First-principles data

r2SCAN meta-GGA predicts that an O atom (bonded to 3 In at 2.03 to 2.22 Å) in amorphous In-Ga-Zn-O (In:Ga:Zn = 1:4:1) (pristine, quenched model 4) (remark: such values missed their lab check; a learned potential made the glass) has a ¹⁷O C_Q of 3.83 MHz and an EFG asymmetry parameter η of 0.88.

harmonic transition-state theory on RPBE//rev-vdW-DF2 gives the elementary step Mo(C6H6)(CO)3(ads) → Mo(cyclo[CCHCHCHCHCH])(CO)3(ads) + H(ads) on Mo(110) precovered with 9.1 NH nm⁻² (slab area 1.75 × 10⁻¹⁴ cm² per cell) (remark: the barrier may be too high, as the path starts above the reactants' lowest state; counts from the reactant's rearranged layer; the top may be too high, as its layer is in a higher form than the reactant's; may be too fast, as any rise to the separated fragments isn't counted) a common logarithm of the reaction probability per surface collision from the gas phase at 300 °C, layer blocking not included of -14.6.